Within rev-vdW-DF2, a neutral vacant Mo site (Va_Mo) (site 1 of 2) in Mo3WSe8 (P-6m2) (pure-element reservoirs, 36-atom supercell) is found to have a formation enthalpy of 5.22 eV.
Within PBE+D3(BJ), a sheet of 6H-PbI2 (3 monolayers) is found to have a cleavage energy Ecl of 0.20 J/m².
Within PBEsol, the (001) surface of rock-salt PbTe (Fm-3m) (6.4 Å film) is found to have a nearest-neighbor distance averaged over all atoms of 2.986 Å, a z_max − z_min of the slab's atomic positions of 3.294 Å and a minimum atomic pair distance r_min of 2.986 Å.
Within PBE, the (11-20) facet of AlGaIn2N4 (P3m1) (5.1 Å slab) is found to have a CBM depth below vacuum of 4.57 eV.
A neutral vacant W site (Va_W) in MoWTe4 (Pmma) (pure-element reservoirs, 24-atom supercell) was studied in PET-MAD-S 1.6 (machine-learned potential) (remark: doubtful: it includes the strain energy of another functional's geometry), where its formation enthalpy equals 1.96 eV.
Within LDA, Sb substituting for Mg in MgHg2STe2 (P3m1) (1 in 4) (remark: doubtful: it includes the strain energy of another functional's geometry) is found to have a substitutional energy of 2.99 eV.
Al4ZnNi (I422) was studied in r²SCAN+rVV10 (remark: doubtful: it includes the strain energy of another functional's geometry), where its ΔEf equals -0.21 eV per atom.
Within PBEsol, LuKF4 (R-3m) (remark: doubtful) is found to have a calculated largest Eg near the Fermi energy of 7.154 eV and a calculated gap between the highest occupied and lowest unoccupied levels of 7.154 eV.
Within PET-OMat-S (machine-learned potential), the (110) surface of MgLiBi (F-43m) (4.6 Å film) (remark: doubtful: the cells may differ in a second way, such as a distortion that only some of them made, so their differences needn't come from the stated change) is found to have a γ_surf of 0.18 J/m².
The (11-20) facet of hexagonal-diamond Ge (10.0 Å film with H-terminated surfaces) was studied in HSE06, where its calculated Eg^dir equals 1.982 eV.
A substitutional N impurity at the O site (N_O) (site 2 of 2) in Mg2SiO4 (P-3m1) (3.12% N substitution) was studied in PBEsol, where its total magnetization of the cell equals 1 μB and its highest spin moment of any atom equals 0.490 μB.
The (110) facet of AuCoFe2 (Pmmm) (8.5 Å slab) was studied in MACE-MPA-0 (machine-learned potential), where its γ_surf equals 1.41 J/m².
Within r2SCAN, CoFeW4B4 (C2/m) is found to have a V/N of 10.2 Å3/atom.
Ge2SnSiO8 (P1) was studied in PBEsol, where its average distance between Sn and its 4 nearest neighbours equals 1.940 Å.
Within PBEsol, the (110) surface of Fe2CoCu (Pmmm) (6.2 Å film) (remark: doubtful: it includes the strain energy of another functional's geometry) is found to have a γ_surf of 2.62 J/m².
Within PBE, the (110) facet of fcc Pt (8.4 Å slab) is found to have a density of states N(E) averaged over approximately EF ± 0.2 eV of 2.072 states/eV per atom.